dehydrated amorphous SiO2 surface exposing strained silicon atoms and bearing 1.4 free OH groups per square nanometer, N atom (bonded to H, C and Si; accepting an H bond from O, donating an H bond to O) of intact adsorbed SiH2(NHtBu)2, adsorption density 0.69 nm⁻²
functional: r2SCAN on r2SCAN+rVV10 geometries
remark: one small patch, and a learned potential made the glass; the surface is metastable, as it has a lower form
ground-state partial charge on N from Bader analysis: -1.59 e
net Bader charge of the core-ionized nitrogen atom, core-hole charge included: -1.38 e
Bader electrons gained by the adsorbate upon core-hole creation (overestimates the charge transfer): 0.12